Computed values

AlN(0001), with NH2 on three in four of the top Al atoms and NH3 on the rest, carrying the product of Mo(MeCp)(CO)2(NO) → Mo(MeCp)(CO)(NO)* + CO, reaction Mo(MeCp)(CO)(NO)* + H2 → Mo(MeCp)(CO)(NO)(H2) (which leaves the surface), 1.00 nm² cell by r2SCAN+rVV10 (remark: not checked against measurements; the polar slab has an unscreened field) -> surface reaction barrier starting from the adsorbed state 0.85 eV, transition-state energy relative to the separated reactants 0.75 eV, energy change of reaction from isolated reactants to adsorbed products -0.02 eV, reaction energy between isolated reactants and isolated products 0.58 eV, desorption energy of the gaseous by-product 0.59 eV
clean (110) surface of tungsten, reaction AlEt3 → C6H14Al* + H* (by C-H scission; AlEt3 = triethylaluminium) at a full inhibitor layer of aniline (bound by aniline → C6H6N* + ½ H2; 2.7 per nm²), 1.48 nm² cell, gas at 10 Pa by transition-state theory on r2SCAN+rVV10 (remark: not checked against measurements; an unconfirmed saddle; assumes that the H is carried off; the inhibitors move aside, over an unknown barrier; with estimated vibrations) -> base-10 logarithm of the per-site net rate in s⁻¹ at 150 °C, assuming no competing reactions -6.4, base-10 logarithm of the per-site net rate in s⁻¹ at 250 °C, assuming no competing reactions -4.8, base-10 logarithm of the per-site net rate in s⁻¹ at 350 °C, assuming no competing reactions -4.5
amorphous Ta2O5 with 4.7 OH per nm², MoCl5 adsorbed on a full inhibitor layer of trimethoxy(propyl)silane (bound by Si(nPr)(OMe)3 + H* → SiC5H13O2* + CH4O; 1.6 per nm²), less one molecule per cell,, 1.27 nm² cell by HSE06-D3(BJ)//r2SCAN+rVV10 (remark: not checked against measurements; one patch of a glass that a learned potential made; the slab has a lower form) -> energy change on adsorption of the intact molecule (negative if bound) -1.54 eV
clean (0001) surface of ruthenium, reaction CH3S* + H2 → MeSH + H* at a full inhibitor layer of methanethiol (bound by MeSH → CH3S* + ½ H2; 6.3 per nm²), 1.57 nm² cell, gas at 10 Pa by transition-state theory on r2SCAN+rVV10 (remark: this method missed its lab check on layers' densities and losses) -> log10 of the desorption rate constant of the gaseous product in s⁻¹ at 250 °C 7.4, log10 of the reactive sticking probability at 250 °C -11.2
bare Co(0001), reaction C4H10O3P* + H2 → BuPO3H2 + H* at a full inhibitor layer of butylphosphonic acid (bound by BuPO3H2 → PC4H10O3* + ½ H2; 5.4 per nm²), 1.47 nm² cell by r2SCAN+rVV10 (remark: this method missed its lab check on layers' densities and losses) -> transition-state energy relative to the separated reactants 0.86 eV, largest barrier from any local minimum along the path 0.83 eV, energy change of reaction from isolated reactants to adsorbed products 0.19 eV, reaction energy between isolated reactants and isolated products 1.44 eV, desorption energy of the gaseous by-product 1.24 eV
Si(100)-(2×1), with one NH2 and one H on each dimer, and every NH2 on the same side of the row, tetrakis(ethylmethylamido)hafnium adsorbed, 1.18 nm² cell by transition-state theory on r2SCAN+rVV10 (remark: not checked against measurements; crowded by its periodic images) -> Arrhenius parameter E_a of molecular desorption at 250 °C 0.87 eV, log10 A (s⁻¹), molecular desorption, 250 °C 21.2, base-10 logarithm of the rate constant for desorption of the intact molecule in s⁻¹ at 150 °C 10.7, base-10 logarithm of the rate constant for desorption of the intact molecule in s⁻¹ at 250 °C 12.7
clean (110) surface of copper, reaction Ru(tmm)(CO)3 → Ru(CO)3* + tmm* (Ru(tmm)(CO)3 = tricarbonyl(trimethylenemethane)ruthenium), 1.08 nm² cell by r2SCAN+rVV10 (remark: not checked against measurements) -> energy of the adsorbed products relative to the separated reactants, with surface annealing -3.29 eV
clean CoSi2(111) surface with Si-Co-Si trilayer termination, reaction [C4H9S]* + HfCl4 → Cl* + [C4H9S]HfCl3 at a full inhibitor layer of butanethiol (bound by BuSH → C4H9S* + H*; 3.6 per nm²), 1.10 nm² cell, gas at 10 Pa by transition-state theory on r2SCAN+rVV10 (remark: not checked against measurements; from a constrained structure, not a true saddle; with estimated vibrations) -> Arrhenius activation energy for reaction from the adsorbed state (250 °C) 0.68 eV, log10 of the pre-exponential factor for the reaction from the adsorbed state in s⁻¹ at 250 °C 12.6, base-10 logarithm of the unimolecular rate constant from the adsorbed state in s⁻¹ at 250 °C 6.1, log10 of the reactive sticking probability at 250 °C -7.2
TiN(100) (clean surface), reaction MoO2Cl2 → MoO2Cl* + Cl* at a full inhibitor layer of 1,3-diisopropylimidazol-2-ylidene (bound by IiPr → C9H15N2* + ½ H2; 1.7 per nm²), less one molecule per cell,, 1.78 nm² cell, gas at 10 Pa by transition-state theory on r2SCAN+rVV10 (remark: not checked against measurements; its electronic state is in doubt; with estimated vibrations) -> Arrhenius activation energy for reaction from the adsorbed state (400 °C) 0.94 eV, log10 of the pre-exponential factor for the reaction from the adsorbed state in s⁻¹ at 400 °C 13.2, base-10 logarithm of the unimolecular rate constant from the adsorbed state in s⁻¹ at 400 °C 6.2, lg(k_rev/s⁻¹), T = 400 °C 9.9, log10 of the gross forward rate per site in s⁻¹ at 400 °C, not corrected for the reverse reaction 4.2
bare cubic TaN(100), distorted, full inhibitor layer of aniline (bound by aniline → C6H6N* + ½ H2), 1.54 nm² cell, 3.9 molecules per nm² by r2SCAN+rVV10 (remark: its electronic state is in doubt) -> diameter of the largest gap after removing the most weakly bound molecule 2.9 angstrom, fractional coverage based on van der Waals radii 0.91, diameter of the largest gap in the layer 1.7 angstrom, average adsorbate height above the surface (to the top atom of each molecule) 5.5 angstrom
amorphous SiO2 surface with an OH density of 4.1 nm⁻², reaction [C8H18O3P]* + Mo(CO)6 → [C8H18O3P]Mo(CO)5* + CO at a full inhibitor layer of octylphosphonic acid (bound by OctPO3H2 + OH* → PC8H18O3* + H2O; 4.1 per nm²), 1.45 nm² cell by r2SCAN+rVV10 (remark: not checked against measurements; a higher saddle may lie on the way; one patch of a glass that a learned potential made; the slab has a lower form) -> transition-state energy relative to the separated reactants 2.70 eV, surface reaction barrier starting from the adsorbed state 3.21 eV
native cobalt oxide, modelled as wurtzite CoO(0001) with 5.7 bridging OH/nm², reaction MoO2Cl2 → MoO2Cl* + Cl* at a full inhibitor layer of 3-hexyne (bound by hexyne + H* → C6H11*; 2.8 per nm²), 1.40 nm² cell by HSE06-D3(BJ)//r2SCAN+rVV10 (remark: not checked against measurements; from a constrained structure, not a true saddle; the top may be a constrained point on the way into the layer) -> transition-state energy relative to the separated reactants 0.79 eV, shift of the transition-state energy by the inhibitor, inhibited less uninhibited surface, each at its best site 3.36 eV